Computed values

With PBE, we obtain for Al8 Cu2 Ir1 Pt1 [C222, #21] a unit cell dimension a of 4.989 angstrom, a unit-cell edge length b of 8.672 angstrom, a lattice parameter c of 8.619 angstrom, a mass per unit volume of 6.504 g/cm^3 and an average nearest-neighbour interatomic distance of 2.567 angstrom.

With r2SCAN+D3(BJ), we obtain for ordered Mo0.75W0.25S2 [Imm2, #44] (-1% isotropic strain within the (010) plane) a unit cell dimension a of 3.138 angstrom, a unit-cell edge length b of 24.77 angstrom, a lattice parameter c of 5.435 angstrom, a mass per unit volume of 5.725 g/cm^3, an average nearest-neighbour interatomic distance of 2.393 angstrom and a minimum first-shell coordination distance d_min of S of 2.391 angstrom.

With PBE, we obtain for MnFeV2O7 [C2] a unit cell dimension a of 6.389 angstrom, a unit-cell edge length b of 8.693 angstrom, a lattice parameter c of 5.041 angstrom, a mass per unit volume of 3.942 g/cm^3, an average nearest-neighbour interatomic distance of 1.799 angstrom and an angle β between the conventional lattice vectors a and c of 102.4 deg.

With PBEsol, we obtain for Al1 As1 Ga1 N1 [P3m1, #156] (-2% isotropic strain within the (0001) plane) a unit cell dimension a of 3.450 angstrom, a lattice parameter c of 6.062 angstrom, a mass per unit volume of 4.933 g/cm^3, an average nearest-neighbour interatomic distance of 2.074 angstrom, a minimum first-shell coordination distance d_min of As of 2.315 angstrom and a longest As–X distance (X = first-shell neighbor) of 2.484 angstrom.